cubic Al1 In1 Pd2 (Fm-3m) by rev-vdW-DF2 -> volume 16.3 A^3/atom
tetragonal Nb1 Pd1 Ta1 (P4/nmm) by DFT (r2SCAN) -> resistivity ρ at 300 K 20.0 micro-ohm cm